Calculated properties

Experimentally, Au (Fm-3m) has a bulk modulus of 172 GPa (298 K, adiabatic, polycrystalline average). When Au (gold) [No. 225] is calculated with DFT (r2SCAN), the bulk modulus is 155 GPa.

We ran PET-MAD-S 1.6 (machine-learned potential) on Mg$_5$STe$_4$ [No. 139] and found that its bulk modulus is 45 GPa.